Simulation summary

At the r²SCAN+rVV10 level, hydroxylated α-Al2O3(0001), with 15.3 bridging OH per nm², after replacing 0.7 OH per nm² by Br (1.37 nm² cell) (remark: from a provisional projection) shows a mean Br-Al ICOHP (added Br bonded to 1 Al) of -2.37 eV and a mean Br-Al bond order ICOBI (added Br bonded to 1 Al) of 0.34.
At the r²SCAN+rVV10 level, Br-covered Al(111) at a coverage of 10.9 Br atoms/nm², starting from the clean surface (surface area of 0.83 nm² per cell) (remark: a rebuilt layer, which a real surface needn't reach; from a provisional projection) shows a mean Br-Al ICOHP (added Br bonded to 1 Al) of -6.60 eV and a mean Br-Al bond order ICOBI (added Br bonded to 1 Al) of 0.93.